How well do first-principles methods describe 2H-PbI2?

Bulk modulus
- calculated, r2SCAN+rVV10: 14 GPa
- experiment: 14.71 GPa (CdI2 type, 298 K, isothermal, Hill average of single-crystal elastic constants, Brillouin scattering)
- experiment: 15.3 GPa
- experiment: 15.44 GPa (CdI2 type, 298 K, adiabatic, Hill average from single-crystal constants, Brillouin scattering)

Electronic dielectric constant
- calculated, r2SCAN shifted to the HSE06 gap + spin-orbit coupling: 6.66
- calculated, r2SCAN+rVV10 shifted to the HSE06 gap: 6.08
- calculated, DFT (r2SCAN): 5.66
- calculated, PBE+D3(BJ): 6.27
- experiment: 6.1 (in the basal plane, infrared reflectivity)
- experiment: 5.9 (2H, along c)

Band gap
- calculated, PBE0: 3.50 eV
- calculated, vdW-DF3-opt2: 2.08 eV
- calculated, PBE0@PBE: 3.54 eV
- calculated, DFT (LDA): 1.98 eV
- calculated, OFR2: 2.40 eV
- calculated, DD-RSH-CAM with spin-orbit coupling: 2.57 eV
- calculated, PBEsol+D3(BJ): 2.04 eV
- calculated, GW (G0W0@LDA): 3.12 eV
- calculated, HSEsol: 2.83 eV
- calculated, hybrid DFT (HSE06): 2.93 eV
- calculated, optB86b-vdW: 2.16 eV
- calculated, DFT (PBEsol): 2.08 eV
- calculated, GW (G0W0@PBE): 3.07 eV
- calculated, DFT (r2SCAN): 2.76 eV
- experiment: 2.55 eV (2H, series limit of Wannier exciton lines, optical absorption)
- experiment: 2.3 eV (hexagonal, 300 K, direct)